formula, space group, theory, remark, calculated band gap [eV]
orthorhombic ordered Mg0.5Hg0.5Te, "Pmn2_1, #31", DFT-HSE06, -, 1.4
LaU2O7, P21/m, DFT-HSE06, -, 2.0
monoclinic RbNbO8P2, "P2_1/c, #14", DFT-HSE06, -, 5.1
monoclinic CoAc2CeO6, "P2_1/c, #14", DFT-HSE06, -, 3.3
hexagonal TiCs2Ge3O9, "P6_3/m, #176", DFT-HSE06, -, 4.9
monoclinic PmTl3Sb2S6, "C2/m, #12", DFT-HSE06, 4f levels left out, 1.3
monoclinic C2H10N2O8P2Zn2, "C2/c, #15", r2SCAN+rVV10, -, 4.9
triclinic C12H10BiBr3N2, "P-1, #2", DFT-HSE06, -, 3.0
Gd2Ge2O7, P1, DFT-HSE06, -, 5.5
rhombohedral CaCs4Cl6, "R-3c, #167", DFT-HSE06, -, 6.4
monoclinic Sc2BiK3Se6, "C2/m, #12", DFT-HSE06, -, 2.9
tetragonal SnRh2LaSb, "P4/nmm, #129", DFT-HSE06, -, 0.0
CoC2O4·2H2O, C2/c, DFT-HSE06, -, 4.1
Cs3Eu2Cl9, P-3m1, DFT-HSE06, -, 2.2
rhombohedral ordered Na0.375Li0.625Br, "R-3m, #166", DFT-r2SCAN, -, 5.4
Rb6IF12, R-3, DFT-HSE06, -, 0.1
trigonal Bi2PbMg2, "P-3m1, #164", r2SCAN+rVV10, -, 0.6
trigonal CeLi2N2, "P-3m1, #164", DFT-HSE06, -, 2.7
triclinic Li2Cr3P4O14, "P-1, #2", DFT-HSE06, -, 4.6
triclinic ordered Hf0.5Zr0.5O2, "P-1, #2", GW (G0W0@r2SCAN), -, 5.8
PmTmCl3, C2/m, DFT-HSE06, 4f levels left out, 1.1
RhPtCuZn, F-43m, DFT-r2SCAN, -, 0.0
monoclinic WMgBaF7, "P2_1/c, #14", DFT-HSE06, -, 4.0
monoclinic C4H6MnN6O3, "P2_1/c, #14", DFT-HSE06, -, 4.9